Calculations on ordered Mg$_{0.875}$Hg$_{0.125}$O (space group R$\bar{3}$m) with GGA-PBEsol yield a mean electronic relative permittivity of 4.003 and a long-wavelength refractive index (mean over directions) of 2.001.